Computed values

| Formula | Symmetry | System | Functional | Result |
|---|---|---|---|---|
| iron(III) fluoride | #141 | Mg_Fe, site fraction 1/8 | r²SCAN | a-axis length 7.277 Å; unit cell dimension c 10.32 Å; average distance from the impurity site to the 6 nearest atoms 1.979 Å; ΔV_atom/V_atom -1.089 % |
| B8 magnesium telluride | - | - | r²SCAN | a-axis length 4.207 Å; unit cell dimension c 6.850 Å |